First-principles data

Pt2B(0001) contact to ferroelectric orthorhombic HfO2(210)
functional: r²SCAN+rVV10 with HSE06 band edges
remark: this method failed a lab check: a barrier's change between two metals on one substrate
n-type SBH: 3.05 eV
p-type SBH: 2.99 eV

Im-3m Ta(100) on I-42d AgGaS2(110)
functional: r²SCAN+rVV10
remark: this method failed a lab check: work of separation
work of separation: 3.24 J/m²

interface between NbPtSi and AlGaSb2(001)
functional: r²SCAN with HSE06 band edges
remark: this method failed its lab check
n-type SBH: 0.55 eV
p-type SBH: 0.29 eV

AlAs(110)/LaTaO4(100) interface
functional: r²SCAN+rVV10 with HSE06 band edges
VBO (AlAs − LaTaO4): 3.72 eV
CBO (AlAs − LaTaO4): 0.70 eV

cubic HfO2(111) (distorted by relaxation)/Ir(111) interface
functional: r²SCAN+rVV10
remark: this method missed its lab check
electronic contribution to the film's out-of-plane dielectric constant: 4.82

WN(10-10)/BaSi2O5(100) interface
functional: r²SCAN+rVV10
remark: this method failed a lab check: work of separation
work of separation: 0.37 J/m²

Al0.5625Ga0.4375As0.375Sb0.625–AlAs1−xSbx (x = 0.3125) heterointerface, pseudomorphic on InP(001)
functional: HSE06 + SOC
CBO (AlAs0.6875Sb0.3125 − Al0.5625Ga0.4375As0.375Sb0.625): -0.282 eV
VBO (Al0.5625Ga0.4375As0.375Sb0.625 − AlAs0.6875Sb0.3125): 0.436 eV
calculated band gap of Al0.5625Ga0.4375As0.375Sb0.625: 1.369 eV
calculated band gap of AlAs0.6875Sb0.3125: 1.523 eV

CoSi2(110) contact to YFeO3(100)
functional: r²SCAN+rVV10 with HSE06 band edges
remark: this method failed a lab check: a barrier's change between two metals on one substrate
n-type SBH: 1.07 eV
p-type SBH: 2.56 eV

BaNb7O9(001)/InSe(0001) [P6_3/mmc] interface
functional: r²SCAN+rVV10
remark: this method failed a lab check: work of separation
work of separation: 0.61 J/m²

IrO2(100)/CsICl2(10-11) interface
functional: r²SCAN+rVV10
remark: this method failed a lab check: work of separation
work of separation: 1.25 J/m²

β-AlGaO3–β-Ga2O3 heterointerface, pseudomorphic on β-Ga2O3(010)
functional: a dielectric-dependent hybrid + SOC
CBO (β-Ga2O3 − β-AlGaO3): -1.058 eV
calculated band gap of β-AlGaO3: 6.116 eV
calculated band gap of β-Ga2O3: 5.041 eV

Au(111) on Ga2O3(01−12) (corundum structure)
functional: r²SCAN+rVV10 with HSE06 band edges
n-type SBH: 1.70 eV
measured: Au on Ga2O3 (β): Schottky barrier for electrons 1.38 eV (I-V)

Nb2GaC(0001) contact to Ge(111)
functional: r²SCAN+rVV10 with HSE06 band edges
remark: this method failed a lab check: a barrier's change between two metals on one substrate
n-type SBH: 0.51 eV
p-type SBH: 0.16 eV

amorphous Si0.9Sn0.1O2 on monolayer MoSe2
functional: dielectric-dependent PBE0
remark: a learned potential made the glass; this method failed its lab check
calculated band gap of the dielectric: 9.521 eV

La0.5Bi0.5Al0.5Lu0.5O3–KTaxNb1−xO3 (x = 0.75) heterointerface, pseudomorphic on SrTiO3(001)
functional: a dielectric-dependent hybrid + SOC
remark: this method failed a lab check: barrier for electrons
CBO (KTa0.75Nb0.25O3 − La0.5Bi0.5Al0.5Lu0.5O3): -1.284 eV

interface between TaB2 and 6H-SiC(000-1)
functional: r²SCAN with HSE06 band edges
remark: this method failed its lab check
n-type SBH: 0.25 eV
p-type SBH: 2.66 eV